Computed values

r2SCAN+rVV10 gives Na2AuBi in Cmme, #67 an elastic shear modulus of 12 GPa and a modulus of elasticity in tension of 31 GPa.
DFT-HSE06 gives NaLiC2O4 in P1 a calculated direct band gap of 5.41 eV, a theoretical density of 2.08 g cm⁻³ and a decomposition energy ΔEd (compound minus competing phases) of 73 meV per atom.
r2SCAN fit to orders, mean field gives CaVHO2 in I4/mcm (transition: Néel) a mean-field T_N from exchange constants fitted to magnetic orderings of 733 K.
DFT-r2SCAN predicts that Rb2Fe3S4 in Ibam, #72 has a theoretical density of 3.76 g cm⁻³, a decomposition energy ΔEd (compound minus competing phases) of -2 meV per atom and an atomisation energy per atom of 3.98 eV atom⁻¹.
Experiment gives LiPF6 (R-3) a density of 2.84 g/cm³. r2SCAN0 predicts that lithium hexafluorophosphate in P312, #149 has a calculated direct band gap of 12.53 eV, a theoretical density of 3.14 g cm⁻³ and a decomposition energy ΔEd (compound minus competing phases) of 20 meV per atom.
r2SCAN+rVV10 gives CaSiO2(OH)2 in I4cm a net magnetic moment μ of 0.00 μB per atom.
DFT-r2SCAN gives Pr2ZnO4 in C2/m, #12 (remark: 4f moments left out) a net magnetic moment μ of 0.00 μB per atom.
DFT-r2SCAN predicts that Li4Mg2Ru2O9 in C2/m, #12 has a site magnetic moment (max.) of 1.38 μ_B, a saturation magnetic polarisation Js of 0.00 T and a min(E_non-FM) − EFM of -182 meV per magnetic atom.
DFT-r2SCAN gives Np2Ni21B6 in Fm-3m (remark: the magnetic order is undecided) a net magnetic moment μ of 0.17 μB per atom.
DFT-HSE06 gives Ba18Dy7Ga5O36 in Amm2 (remark: 4f levels left out) a calculated bandgap of 3.90 eV.
DFT-r2SCAN gives YRhB4 in Pbam, #55 a V/N of 10.2 A^3/atom.
DFT-r2SCAN predicts that Mn5Sb2O12 in R-3, #148 has a formation enthalpy of -1.86 eV atom⁻¹.
DFT-r2SCAN predicts that Na4GaS3 in I-4 has a theoretical density of 2.31 g cm⁻³, a decomposition energy ΔEd (compound minus competing phases) of 138 meV per atom and an atomisation energy per atom of 3.07 eV atom⁻¹.
DFT-r2SCAN gives EuBeSiO4 in P63, #173 a theoretical density of 5.02 g cm⁻³, a decomposition energy ΔEd (compound minus competing phases) of 11 meV per atom and an atomisation energy per atom of 6.28 eV atom⁻¹.
DFT-r2SCAN predicts that Rh8Hg3Zn2Sn3 in Pm-3m, #221 has an elastic shear modulus of 63 GPa and a modulus of elasticity in tension of 169 GPa.
r2SCAN+rVV10 predicts that Sr4FeO5 in Immm has a V/N of 15.7 A^3/atom.
r2SCAN+U predicts that PbMnTc2O6 in P42mc has a V/N of 11.8 A^3/atom.
r2SCAN+rVV10 gives LaFeB in P4/nmm, #129 a theoretical density of 6.23 g cm⁻³, a decomposition energy ΔEd (compound minus competing phases) of 42 meV per atom, an atomisation energy per atom of 5.38 eV atom⁻¹ and a density of states at the Fermi energy of 0.33 per eV per atom.
DFT-r2SCAN predicts that Rh4Cu2P3 in I4/mmm, #139 has a formation enthalpy of -0.56 eV atom⁻¹.
rev-vdW-DF2 predicts that HgGaCl4 in C2/m, #12 has a formation enthalpy of -1.03 eV atom⁻¹.
r2SCAN+rVV10 predicts that KSbSe2 in P-1, #2 has a net magnetic moment μ of 0.00 μB per atom.
r2SCAN+U predicts that FeScTa2O8 in P2/m, #10 has a theoretical density of 7.10 g cm⁻³ and a decomposition energy ΔEd (compound minus competing phases) of 45 meV per atom.
DFT-r2SCAN gives TaIr3Ge4 in Pm (no spin) a formation enthalpy of -0.27 eV atom⁻¹.
DFT-r2SCAN predicts that Rb2SrS2 in Ibam has a formation enthalpy of -1.59 eV atom⁻¹.
DFT-HSE06 gives CsCu2Sc3Te6 in C2/m, #12 a calculated direct band gap of 1.04 eV.
When MgAl2O4 (Fd-3m) is measured, the cohesive energy is 6.101 eV per atom. When MgAl2O4 (spinel, Fd-3m) is measured, the density is 3.55 g/cm³. DFT-r2SCAN predicts that CaFe2O4-type magnesium aluminate has a theoretical density of 3.95 g cm⁻³, a decomposition energy ΔEd (compound minus competing phases) of 90 meV per atom and an atomisation energy per atom of 6.06 eV atom⁻¹.
r2SCAN+U gives BeCoF5 in C2/c, #15 a V/N of 12.3 A^3/atom.
DFT-r2SCAN gives LaB2C2 in P4/mbm, #127 a theoretical density of 5.27 g cm⁻³, a decomposition energy ΔEd (compound minus competing phases) of -103 meV per atom, an atomisation energy per atom of 6.83 eV atom⁻¹ and a density of states at the Fermi energy of 0.18 per eV per atom.
r2SCAN+rVV10 gives Cs6RbTlO4 in P3m1, #156 a theoretical density of 5.16 g cm⁻³ and an atomisation energy per atom of 2.77 eV atom⁻¹.
DFT-r2SCAN gives ErFe4P2 in P42/mnm, #136 a compression modulus of 147 GPa.
DFT-r2SCAN predicts that GdNbH8 in C2/c, #15 (remark: the magnetic order is undecided) has a site magnetic moment (max.) of 6.84 μ_B, a saturation magnetic polarisation Js of 0.95 T, an absolute DOS spin polarization at EF of 100 % and a min(E_non-FM) − EFM of 0.0 meV per magnetic atom.
r2SCAN+rVV10 predicts that Li5BO4 in I41/amd, #141 has a net magnetic moment μ of 0.00 μB per atom.